First-principles data

cyclo-C(CH2CH3)(SiCl3)CHCHCHCH/NiSi(111) (Ni/Si termination) by rev-vdW-DF2 -> shortest C–Si bond length between adsorbate and surface 1.90 Å, shortest C–Ni bond length between adsorbate and surface 2.11 Å, max. C-C bond length (adsorbate) 1.56 Å, adsorbate C–Si bond length 1.93 Å, adsorbate Si–Cl bond length 2.06 Å